LC-ωPBE-D3(BJ)/SMD//B3LYP-D4 run on wet-etch step in which HF in water breaks the SiHF-Si bond on a Si(100)-like edge of the H-capped Si10 cage, 1 M etchant, 3 more waters treated explicitly, associative channel (remark: this method missed its lab check; B3LYP-D4 and ωB97M-V disagree, so the saddle may be misplaced) finished: ΔG‡(25 °C, largest rise from reactants or any earlier minimum) = 87.0 kJ mol⁻¹, log10(k_Eyring/s⁻¹) per bond at 25 °C with 1 mol/L etchant = -2.5
DLPNO-CCSD(T)/CBS//B3LYP-D4 plus ωB97M-V/SMD solvation run on the aqueous cleavage of the Si-N bond of SiF3-NH2 (a cluster model of silicon nitride) by HF with H3O⁺, 3 further explicit waters, etchant at 1 mol/L, its parts already together, associative path (remark: this method missed its lab check; ωB97M-V's Si-N barriers are far below those from measured etch rates) finished: ΔG‡(25 °C, largest rise from reactants or any earlier minimum) = 72.6 kJ mol⁻¹, per-bond log10 TST rate (rate in s⁻¹) for 1 M preassociated etchant at T = 25 °C = 0.1
PBE0-D3(BJ)/SMD//B3LYP-D4 run on aqueous-phase rupture of the W–O linkage in WO2(OH)-OWO2OH, a cluster mimicking WO3, by HF2⁻ in the presence of NH4⁺, 3 more waters included explicitly, 1 mol dm⁻³ etchant with its components already associated, metal first takes up the new ligand (remark: this method missed its lab check; the metal has fewer neighbors than in many solids, so may react far more easily than its film; the metal may hold too few waters; ωB97M-V's barriers on metals are below measured ones; forms with a further bridge, which can be much lower, were left out) finished: ΔG‡(25 °C, largest rise from reactants or any earlier minimum) = 47.3 kJ mol⁻¹, per-bond log10 TST rate (rate in s⁻¹) for 1 M preassociated etchant at T = 25 °C = 4.5
PBE0-D3(BJ)/SMD//B3LYP-D4 run on the aqueous cleavage of the Si-Si bond of SiH2-SiH2 in the ring SiH2(SiH2)3 (a cluster model of amorphous silicon) by OH⁻, 3 further explicit waters, etchant at 1 mol/L, direct path with no adduct (remark: this method missed its lab check) finished: ΔG‡(25 °C, largest rise from reactants or any earlier minimum) = 55.3 kJ mol⁻¹, log10(k_Eyring/s⁻¹) per bond at 25 °C with 1 mol/L etchant = 3.1